Simulation summary

Compound & Symmetry & Case & Theory & Result \\
\hline
Cr1 Li1 Se2 & - & (11-20) thin film, film thickness ~7 Å, {110}-oriented with respect to the parent cubic axes, Na in place of the outermost Li & PBEsol & ⟨d_NN⟩ 2.493 Å; vertical height h between the lowest and highest atoms 6.145 Å; first-neighbor distance from a substitutional site to the film's host atoms 2.959 Å \\
hexagonal As1 Ca2 Cu2 Sb1(11-20) & P-6m2 & 8.6 Å thick film & r²SCAN & ⟨d_NN⟩ 2.587 Å; separation of the film's two opposite outermost atomic planes 7.087 Å; shortest interatomic distance d_min 2.347 Å \\
orthorhombic Dy1 Ga1 Pt1(001) & Pnma & 3.8 Å thick film & PBEsol & ⟨d_NN⟩ 2.618 Å; separation of the film's two opposite outermost atomic planes 2.530 Å; shortest interatomic distance d_min 2.518 Å \\
orthorhombic Ca3 N3 V1(001) & Cmcm & 7.5 Å thick film & HSE06 & ⟨d_NN⟩ 2.057 Å; separation of the film's two opposite outermost atomic planes 5.157 Å; shortest interatomic distance d_min 1.786 Å \\
Ag2Nb3Se6Te & Amm2 & (010) surface, 10.2 Å film & r²SCAN & ⟨d_NN⟩ 2.598 Å; separation of the film's two opposite outermost atomic planes 8.696 Å; shortest interatomic distance d_min 2.453 Å \\
tetragonal Sn1 Te3(110) & P4/mmm & 12.6 Å thick film & r²SCAN & ⟨d_NN⟩ 3.033 Å; separation of the film's two opposite outermost atomic planes 9.556 Å; shortest interatomic distance d_min 2.944 Å \\
tetragonal Ge1 Ta1 V1(100) & P4/nmm & 7.1 Å thick film & r²SCAN & ⟨d_NN⟩ 2.557 Å; separation of the film's two opposite outermost atomic planes 5.893 Å; shortest interatomic distance d_min 2.468 Å \\
tetragonal Ni8 Ti1(101) & I4/mmm & 12.7 Å thick film & r²SCAN & ⟨d_NN⟩ 2.427 Å; separation of the film's two opposite outermost atomic planes 11.50 Å; shortest interatomic distance d_min 2.363 Å \\
tetragonal Ge1 Ni4 Zn3(100) & I4/mmm & 3.8 Å thick film & r²SCAN & ⟨d_NN⟩ 2.411 Å; separation of the film's two opposite outermost atomic planes 2.621 Å; shortest interatomic distance d_min 2.372 Å \\
hexagonal Ag3 Te1(0001) & P63/mmc & 4.7 Å thick film & r²SCAN & ⟨d_NN⟩ 2.843 Å; separation of the film's two opposite outermost atomic planes 2.735 Å; shortest interatomic distance d_min 2.750 Å \\
orthorhombic Se1 Sr3 Te2(001) & Immm & 13.8 Å thick film & HSE06 & ⟨d_NN⟩ 3.186 Å; separation of the film's two opposite outermost atomic planes 11.80 Å; shortest interatomic distance d_min 3.042 Å \\
hexagonal MoTe2 (molybdenum ditelluride) & P-6m2 & ultrathin sheet, 2 layers thick & r2SCAN+rVV10 & ⟨d_NN⟩ 2.720 Å; vertical height h between the lowest and highest atoms 10.68 Å; mean interlayer spacing ⟨d⟩ 7.096 Å \\
HfCoSi2 & Cmcm & (001) surface, 7.8 Å film & r²SCAN & ⟨d_NN⟩ 2.358 Å; separation of the film's two opposite outermost atomic planes 6.026 Å; shortest interatomic distance d_min 2.139 Å \\
Ni3GeSe4 & I-42m & (100) surface, 8.1 Å film & r²SCAN & ⟨d_NN⟩ 2.293 Å; separation of the film's two opposite outermost atomic planes 7.737 Å; shortest interatomic distance d_min 2.252 Å \\
rhombohedral Mo1 O2 Sc1(11-20) & R-3m & 4.5 Å thick film & r²SCAN & ⟨d_NN⟩ 2.032 Å; separation of the film's two opposite outermost atomic planes 3.068 Å; shortest interatomic distance d_min 1.999 Å \\
rhombohedral C2 Ti1 V2(11-20) & R-3m & 10.3 Å thick film & r²SCAN & ⟨d_NN⟩ 1.985 Å; separation of the film's two opposite outermost atomic planes 8.878 Å; shortest interatomic distance d_min 1.881 Å \\